Simulation summary

| compound | case | functional | remark | result |
|---|---|---|---|---|
| As at the Cu(111)/bcc Ta(110) coincidence interface | solute coverage 1 atom per 0.78 nm², 14:10 coincidence cell, 10.2° rotation, Ta strained 3.1% and -2.7% | DFT (r2SCAN) | not checked against measurements; an idealized interface, with no sites tried inside the Ta; the conductor would break within itself first | FS segregation energy on the Ta side of the fracture (reference: substitutional solute in bulk Cu, negative = bound) -2.55 eV |
| Bi at the Σ13 (320)[001] symmetric tilt grain boundary in fcc Cu | one solute atom per 0.69 nm² | DFT (r2SCAN) | not checked against measurements | free-surface segregation energy, ΔE$_{seg}$^FS, relative to substitutional solute in bulk Cu, for the lowest-energy site on either fracture surface (negative = segregation favored) -3.29 eV |
| Si segregated to the coincidence interface between Cu(111) and Al-terminated wurtzite AlN(0001) | solute coverage 1 atom per 0.72 nm², 13:9 coincidence cell, 13.9° rotation, AlN strained -2.2% and -2.2% | DFT (r2SCAN) | not checked against measurements; an idealized interface, with no sites tried inside the AlN; the conductor would break within itself first; includes a transfer of charge that parted faces wouldn't have | free-surface segregation energy of a solute from a substitutional site in bulk Cu to the AlN fracture surface (negative if bound) -0.05 eV |
| P at the coincidence-site interface formed by joining Cu(111) to Ti(0001) | solute coverage 1 atom per 0.66 nm², 4:3 coincidence cell, 30° rotation, Ti strained -0.6% and -0.6% | DFT (r2SCAN) | not checked against measurements; an idealized interface, with no sites tried inside the Ti; the conductor would break within itself first | ΔE$_{seg}$^s, bulk Cu substitutional site → Cu fracture surface (negative if segregation is favored) -1.02 eV |